We ran HSE06 hybrid DFT on tetragonal BaMg<sub>2</sub>Sb<sub>2</sub> in I4/mmm, No. 139 and found that its calculated widest gap near the Fermi level is 0.868 eV and its calculated gap between filled and empty levels is 0.868 eV.